Simulation summary

* CrGaF5 (space group Immm, No. 71): DFT (PBEsol) magnetic moment 0.57 μ_B/atom
* ScBi2AlO6 (space group P-6m2, No. 187): DFT-LDA minimum optical phonon frequency ω_min at the Γ point (imaginary modes negative) 52.83 cm^-1
* WMo3S4Se4 (space group P3m1, No. 156), biaxial ε∥ = +1.2%, (0001) plane: PET-OMat-S+D3(BJ) (machine-learned potential) cell volume per atom 19.0 Å^3/atom
* CdMnTe2 (space group Cm, No. 8): mBJ max. atomic spin moment ms 4.318 μB
* GeSe, two-dimensional (2D) nanosheet, εxx = +4.8%, other strain components zero, x ∥ shortest lattice vector: DFT (PBEsol) minimum optical phonon frequency ω_min at the Γ point (imaginary modes negative) 18.50 cm^-1
* Ni3Cu3Sn2 (space group Pmm2), -1% biaxial strain in the (001) plane: DFT (PBE) (remark: doubtful) average in-plane stress (tensile positive) -1.848 GPa
* BaZrS3 (space group P63/mmc): PET-OMat-S (machine-learned potential) (remark: without LO-TO splitting) maximum zone-center phonon frequency (no LO-TO splitting) 354 cm^-1
* AuIn3 (space group C2/m, No. 12), -2.25% biaxial strain in (001), no Poisson relaxation: PW91 (remark: doubtful) average electron speed at the Fermi level 9.621 10⁵ m/s, strain-induced change in total energy 6.698 meV/atom
* Lu4Y2O9 (space group R3): DFT (PBE) theoretical VBM–CBM gap 4.19 eV
* SnSi7C4Ge4 (space group P3m1, No. 156), biaxial ε∥ = +1.6%, (0001) plane: DFT (PBE) density of states within about 0.4 eV of the Fermi energy 0.109 states/eV per atom
* CdMnSe2 (space group Pm, No. 6), +3% biaxial strain in (100), no Poisson relaxation: mBJ magnetic moment 0.00 μ_B/atom
* PtPdSe2S2 (space group P2_1/c, No. 14), biaxial ε∥ = -0.8%, (001) plane: DFT (PBE) (remark: doubtful: it relaxed to a cell whose proportions differ from the given one's by over 8%) electron band mass 0.74 m₀